Simulation summary

With HSE06 on r2SCAN geometries, we obtain for an O atom (bonded to 2 Ga and 1 Zn; to 1 In, 2 Ga and 1 Zn without the defect; 2.47 Å from the defect) at an O vacancy (charge +2; the missing O was bonded to 2 Ga and 1 Zn; nearest metals Ga at 2.3 Å, Zn at 2.4 Å, Ga at 2.4 Å, Ga at 3.1 Å and In at 3.5 Å) in amorphous InGaZnO₄ (a-InGaZnO₄) (remark: such values missed their lab check; a learned potential made the glass) a quadrupole coupling C_Q of ¹⁷O of 4.38 MHz. With HSE06 on r2SCAN geometries, we obtain for an O atom (bonded to 2 In and 1 Ga; 2.77 Å from the defect) at an O vacancy holding two H (charge 0; as two H on metals; the missing O was bonded to 4 In; nearest metals In at 2.2 Å, In at 2.2 Å, In at 2.2 Å, In at 2.3 Å and In at 3.7 Å) in amorphous In-Ga-Zn-O (In:Ga:Zn = 4:1:1) (remark: such values missed their lab check; a learned potential made the glass; includes a lasting rearrangement of the glass) a quadrupole coupling C_Q of ¹⁷O of 6.42 MHz. With r2SCAN with semicore states, we obtain for an O atom (bonded to 1 In and 2 Ga at 1.80 to 2.60 Å) in amorphous In-Ga-Zn-O (In:Ga:Zn = 2:1:1) (defect-free, quenched sample 2) (remark: such values missed their lab check; a learned potential made the glass) a quadrupole coupling C_Q of ¹⁷O of -5.45 MHz. Calculations on an O atom (bonded to 1 In, 1 Ga and 1 Zn; 3.25 Å from the defect) at an O vacancy holding two H (charge 0; as two H on metals; the missing O was bonded to 3 In; nearest metals In at 2.0 Å, In at 2.4 Å, In at 2.5 Å, In at 2.6 Å and In at 3.1 Å) in amorphous In-Ga-Zn oxide (In:Ga:Zn = 5:1:6) with LAK on r2SCAN geometries (remark: such values missed their lab check; a learned potential made the glass; includes a lasting rearrangement of the glass) yield a quadrupole coupling C_Q of ¹⁷O of 2.91 MHz.